Calculated properties

- monoclinic CaY2Zr3N6 in C2/m: DFT-r2SCAN bulk modulus 204 GPa